- a single W adatom on Mo(110) under 3% of biaxial tension: r2SCAN+rVV10 distance to the nearest Mo atom (at the easiest hop's saddle) 2.35 Å, height above the clean surface's outermost atom (at the easiest hop's saddle) 1.79 Å, Bader charge (at the easiest hop's saddle) -0.20 e, magnitude of its Hirshfeld spin moment (at the easiest hop's saddle) 0.00 μB